According to ωB97X-D3(BJ), the gas-phase ligand exchange Sn(CH3)4 + SiH3N(CH3)2 → Sn(N(CH3)2)(CH3)3 + SiH3CH3 has a ΔS of reaction at 1 bar and 298 K of -1.1 J/(mol K) and a ΔZPE of reaction of -1.8 kJ mol⁻¹.
At the ωB97X-D3(BJ) level, the protolytic elimination of HCl from SnCl2 + HBr to form SnBrCl in the gas phase shows a ΔS of reaction at 1 bar and 298 K of 4.7 J/(mol K) and a ΔZPE of reaction of 1.0 kJ mol⁻¹.
At the ωB97X-D3(BJ) level, the protolytic elimination of H2 from SiH2Cl2 + CH3CH(CH3)OH to form SiHCl2OCH(CH3)2 in the gas phase shows a ΔS of reaction at 1 bar and 298 K of -57.9 J/(mol K).
At the ωB97X-D3(BJ) level, the gas-phase oxidative addition Ru(acac)2(CO) + HI → RuH(acac)2I(CO) (acac: acetylacetonate) (remark: a species has a lower, rearranged form) shows a ΔS of reaction at 1 bar and 298 K of -148.4 J/(mol K) and a ΔZPE of reaction of 10.5 kJ mol⁻¹.
According to PBE0-D3(BJ), the gas-phase reaction Mo(CO)5(PH3) → Mo(CO)5 + PH3 (remark: this method missed its lab check) has a reaction entropy ΔSr (298 K, 1 bar) of 141 J/(mol K).
According to ωB97X-D3(BJ), the vapor-phase ligand metathesis of VCl4 with SiH2Cl2 giving VHCl3 and SiHCl3 has a ΔS of reaction at 1 bar and 298 K of 23.7 J/(mol K) and a ΔZPE of reaction of -4.2 kJ mol⁻¹.
According to ωB97X-D3(BJ), Co(TMEDA)Cl2 + SiH(CH3)3 → CoH(TMEDA)Cl + SiCl(CH3)3 (ligand exchange, gas phase) (tmeda: tetramethylethylenediamine) has a ΔS of reaction at 1 bar and 298 K of 9.8 J/(mol K) and a ΔZPE of reaction of -5.9 kJ mol⁻¹.
According to ωB97X-D3(BJ), the gas-phase ligand exchange SiH2I2 + Ga(CH3)3 → SiHI2CH3 + GaH(CH3)2 has a ΔS of reaction at 1 bar and 298 K of 2.5 J/(mol K) and a ΔZPE of reaction of 0.0 kJ mol⁻¹.
According to ωB97X-D3(BJ), the vapor-phase ligand metathesis of RhHF5 with AlH3 giving RhH2F4 and AlH2F (remark: a species has a lower, rearranged form; a species is a high-lying quartet, not what would really form) has a ΔS of reaction at 1 bar and 298 K of 21.6 J/(mol K) and a ΔZPE of reaction of -9.7 kJ mol⁻¹.
At the ωB97X-D3(BJ) level, the gas-phase protolysis ScCp2Cl + CH3CH2OH → Sc(CH3CH2O)Cp2 + HCl shows a ΔS of reaction at 1 bar and 298 K of -32.7 J/(mol K) and a ΔZPE of reaction of -12.8 kJ mol⁻¹.
At the ωB97X-D3(BJ) level, the gas-phase ligand exchange MoOF4 + Zn(C2H5)2 → MoO(C2H5)F3 + Zn(C2H5)F shows a ΔS of reaction at 1 bar and 298 K of 2.5 J/(mol K) and a ΔZPE of reaction of 1.8 kJ mol⁻¹.
According to ωB97X-D3(BJ), the gas-phase protolysis Al(C2H5)(OH)2 + H2O → Al(OH)3 + C2H6 has a ΔS of reaction at 1 bar and 298 K of -13.8 J/(mol K) and a ΔZPE of reaction of 6.5 kJ mol⁻¹.